Calculated properties

diamond cubic silicon in Fd$\bar{3}$m, defect pair of a Zn substitutional and a Si interstitial, total magnetic moment 1 μB for q = +1 and 0 μB for q = 0 | HISS (remark: it has rearranged away from the named sites; this method missed its lab check) | (+/0) thermodynamic transition level above the valence band edge: 0.97 eV | (+/0) thermodynamic transition level below the conduction band edge: 0.45 eV
alpha-quartz GeO2 in P3121, F on O's site next to a vacancy of Ge, charge -1, atom: Ge with 1 F at 1.72 Å and 3 O at 1.74 to 1.75 Å, 1.7 Å from the defect | r²SCAN ΔSCF (remark: such values missed their lab check) | Ge 2p core-level shift relative to the perfect crystal: -0.08 eV | initial-state contribution to the Ge 2p core-level shift relative to the perfect crystal: -0.25 eV | core-hole screening component of the germanium 2p XPS chemical shift vs. the defect-free crystal: 0.17 eV